First-principles data

With r2SCAN meta-GGA, we obtain for orthorhombic CaYIrGa intermetallic [Amm2] a bare intraband plasma frequency ħω_p of 3.54 eV, an unscreened plasma energy (minimum over polarisation directions) of 3.37 eV, a lowest plasmon energy of 8.19 eV, a −Re(ε)/Im(ε) at a wavelength of 633 nm of 0.27, an opaque-surface solar absorptance α_sol of 41 % and a T_vis of a 10 nm film of 27 %.
With r2SCAN meta-GGA, we obtain for ScPd6In [P4/mmm] a bare intraband plasma frequency ħω_p of 4.24 eV, an unscreened plasma energy (minimum over polarisation directions) of 3.82 eV, a lowest plasmon energy of 9.07 eV, an opaque-surface solar absorptance α_sol of 40 %, a T_vis of a 10 nm film of 14 % and a width of the hyperbolic frequency range of 0.00 eV.
Calculations on hexagonal barium tantalum selenide (BaTa3Se6) [P6_3/mcm] with r2SCAN+rVV10 yield a bare intraband plasma frequency ħω_p of 1.95 eV, an unscreened plasma energy (minimum over polarisation directions) of 1.14 eV, a lowest plasmon energy of 0.73 eV, a transparency window width above the plasmon energy of 0.92 eV, an opaque-surface solar absorptance α_sol of 72 % and a T_vis of a 10 nm film of 46 %.
With r2SCAN meta-GGA, we obtain for orthorhombic LaCu6Zn6 intermetallic [Immm] a bare intraband plasma frequency ħω_p of 4.41 eV, an unscreened plasma energy (minimum over polarisation directions) of 4.10 eV, a lowest plasmon energy of 12.66 eV, a −Re(ε)/Im(ε) at a wavelength of 633 nm of 0.86, an opaque-surface solar absorptance α_sol of 26 % and a T_vis of a 10 nm film of 28 %.
With r2SCAN meta-GGA, we obtain for tetragonal Ni9CuGa2 intermetallic [P4/mmm] a bare intraband plasma frequency ħω_p of 4.20 eV, an unscreened plasma energy (minimum over polarisation directions) of 3.82 eV, a lowest plasmon energy of 12.93 eV, a −Re(ε)/Im(ε) at a wavelength of 633 nm of 0.48, an opaque-surface solar absorptance α_sol of 31 % and a T_vis of a 10 nm film of 22 %.
With r2SCAN+rVV10, we obtain for monoclinic NiSe2Br [C2/m] a bare intraband plasma frequency ħω_p of 2.07 eV, an unscreened plasma energy (minimum over polarisation directions) of 0.71 eV, a lowest plasmon energy of 20.35 eV, an opaque-surface solar absorptance α_sol of 53 %, a T_vis of a 10 nm film of 37 % and a width of the hyperbolic frequency range of 0.13 eV.
Calculations on orthorhombic Ag2Au7Al2 intermetallic [Imm2] with r2SCAN meta-GGA yield a bare intraband plasma frequency ħω_p of 6.25 eV, an unscreened plasma energy (minimum over polarisation directions) of 5.67 eV, a −Re(ε)/Im(ε) at a wavelength of 633 nm of 1.5, an opaque-surface solar absorptance α_sol of 22 %, a T_vis of a 10 nm film of 32 % and a width of the hyperbolic frequency range of 0.00 eV.
With r2SCAN meta-GGA, we obtain for cubic LaAu4In intermetallic [F-43m] a bare intraband plasma frequency ħω_p of 1.58 eV, a lowest plasmon energy of 9.66 eV, a −Re(ε)/Im(ε) at a wavelength of 633 nm of 0.54, an opaque-surface solar absorptance α_sol of 33 %, a T_vis of a 10 nm film of 23 % and an average imaginary part of the interband relative permittivity (800–2500 nm) of 68.
With r2SCAN meta-GGA, we obtain for orthorhombic IrAu2Sn6 intermetallic [Immm] a bare intraband plasma frequency ħω_p of 5.47 eV, an unscreened plasma energy (minimum over polarisation directions) of 5.21 eV, a lowest plasmon energy of 13.84 eV, a −Re(ε)/Im(ε) at a wavelength of 633 nm of 0.50, an opaque-surface solar absorptance α_sol of 34 % and a T_vis of a 10 nm film of 20 %.
Calculations on Ti4MnCo3 [P4/mmm] with r2SCAN meta-GGA yield a bare intraband plasma frequency ħω_p of 3.78 eV, an unscreened plasma energy (minimum over polarisation directions) of 3.46 eV, a lowest plasmon energy of 15.91 eV, an opaque-surface solar absorptance α_sol of 46 %, a T_vis of a 10 nm film of 16 % and a width of the hyperbolic frequency range of 0.00 eV.
With r2SCAN meta-GGA, we obtain for Hf4ZnGa11 [P4mm] a bare intraband plasma frequency ħω_p of 4.63 eV, an unscreened plasma energy (minimum over polarisation directions) of 3.21 eV, a lowest plasmon energy of 15.14 eV, an opaque-surface solar absorptance α_sol of 40 %, a T_vis of a 10 nm film of 11 % and a width of the hyperbolic frequency range of 0.00 eV.
Calculations on tetragonal SrMg8Zn4 intermetallic [I4/mmm] with r2SCAN meta-GGA yield a bare intraband plasma frequency ħω_p of 5.13 eV, an unscreened plasma energy (minimum over polarisation directions) of 4.63 eV, a lowest plasmon energy of 11.29 eV, a −Re(ε)/Im(ε) at a wavelength of 633 nm of 1.3, an opaque-surface solar absorptance α_sol of 20 % and a T_vis of a 10 nm film of 20 %.
With r2SCAN meta-GGA, we obtain for orthorhombic molybdenum boride (Mo2B3) [Cmcm] a bare intraband plasma frequency ħω_p of 5.78 eV, an unscreened plasma energy (minimum over polarisation directions) of 4.15 eV, a −Re(ε)/Im(ε) at a wavelength of 633 nm of 0.53, an opaque-surface solar absorptance α_sol of 31 %, a T_vis of a 10 nm film of 20 % and a width of the hyperbolic frequency range of 0.00 eV.
With r2SCAN meta-GGA, we obtain for cubic YMgFe4 intermetallic [F-43m] a bare intraband plasma frequency ħω_p of 3.58 eV, a lowest plasmon energy of 9.32 eV, a −Re(ε)/Im(ε) at a wavelength of 633 nm of 0.25, an opaque-surface solar absorptance α_sol of 38 %, a T_vis of a 10 nm film of 28 % and an average imaginary part of the interband relative permittivity (800–2500 nm) of 47.
Calculations on monoclinic MgZn3Al2 intermetallic [C2/c] with r2SCAN meta-GGA yield a bare intraband plasma frequency ħω_p of 8.81 eV, an unscreened plasma energy (minimum over polarisation directions) of 8.60 eV, a lowest plasmon energy of 13.61 eV, a −Re(ε)/Im(ε) at a wavelength of 633 nm of 1.2, an opaque-surface solar absorptance α_sol of 13 % and a T_vis of a 10 nm film of 11 %.
Calculations on orthorhombic calcium palladium arsenide (CaPd2As) [Pnma] with r2SCAN meta-GGA yield a bare intraband plasma frequency ħω_p of 2.57 eV, an unscreened plasma energy (minimum over polarisation directions) of 1.88 eV, a lowest plasmon energy of 12.51 eV, an opaque-surface solar absorptance α_sol of 53 %, a T_vis of a 10 nm film of 32 % and a width of the hyperbolic frequency range of 0.00 eV.
With r2SCAN meta-GGA, we obtain for hexagonal BaMn2Ga9 intermetallic [P6/mmm] a bare intraband plasma frequency ħω_p of 3.19 eV, an unscreened plasma energy (minimum over polarisation directions) of 2.72 eV, a lowest plasmon energy of 13.24 eV, an opaque-surface solar absorptance α_sol of 40 %, a T_vis of a 10 nm film of 16 % and a width of the hyperbolic frequency range of 0.00 eV.
Calculations on HfCo4Ag [F-43m] with r2SCAN meta-GGA yield a bare intraband plasma frequency ħω_p of 4.06 eV, a lowest plasmon energy of 8.90 eV, a −Re(ε)/Im(ε) at a wavelength of 633 nm of 0.36, an opaque-surface solar absorptance α_sol of 37 %, a T_vis of a 10 nm film of 25 % and an average imaginary part of the interband relative permittivity (800–2500 nm) of 52.
With r2SCAN meta-GGA, we obtain for La2Ir4CuSi3 [P-4m2] a bare intraband plasma frequency ħω_p of 3.28 eV, an unscreened plasma energy (minimum over polarisation directions) of 2.07 eV, a lowest plasmon energy of 16.16 eV, an opaque-surface solar absorptance α_sol of 46 %, a T_vis of a 10 nm film of 23 % and a width of the hyperbolic frequency range of 0.00 eV.
Calculations on rhombohedral indium tantalum sulfide (In2Ta3S6) [R32] with r2SCAN meta-GGA yield a bare intraband plasma frequency ħω_p of 2.15 eV, an unscreened plasma energy (minimum over polarisation directions) of 0.54 eV, a lowest plasmon energy of 19.95 eV, an opaque-surface solar absorptance α_sol of 66 %, a T_vis of a 10 nm film of 51 % and a width of the hyperbolic frequency range of 0.36 eV.
With r2SCAN meta-GGA, we obtain for trigonal La3Mg2Al intermetallic [P-3m1] a bare intraband plasma frequency ħω_p of 3.00 eV, a lowest plasmon energy of 4.95 eV, a transparency window width above the plasmon energy of 0.00 eV, a −Re(ε)/Im(ε) at a wavelength of 633 nm of 0.12, an opaque-surface solar absorptance α_sol of 41 % and a T_vis of a 10 nm film of 21 %.
With r2SCAN meta-GGA, we obtain for MgTiIrIn [P4mm] a bare intraband plasma frequency ħω_p of 1.77 eV, an unscreened plasma energy (minimum over polarisation directions) of 1.46 eV, a lowest plasmon energy of 12.66 eV, an opaque-surface solar absorptance α_sol of 42 %, a T_vis of a 10 nm film of 20 % and a width of the hyperbolic frequency range of 0.00 eV.
Calculations on tetragonal Ba2SrMg intermetallic [P4mm] with r2SCAN meta-GGA yield a bare intraband plasma frequency ħω_p of 2.17 eV, an unscreened plasma energy (minimum over polarisation directions) of 1.26 eV, a lowest plasmon energy of 7.30 eV, a −Re(ε)/Im(ε) at a wavelength of 633 nm of 0.72, an opaque-surface solar absorptance α_sol of 42 % and a T_vis of a 10 nm film of 51 %.
With r2SCAN meta-GGA, we obtain for tetragonal Nb2MoRu intermetallic [P4/mmm] a bare intraband plasma frequency ħω_p of 4.41 eV, an unscreened plasma energy (minimum over polarisation directions) of 4.24 eV, a lowest plasmon energy of 10.67 eV, a −Re(ε)/Im(ε) at a wavelength of 633 nm of 0.22, an opaque-surface solar absorptance α_sol of 35 % and a T_vis of a 10 nm film of 12 %.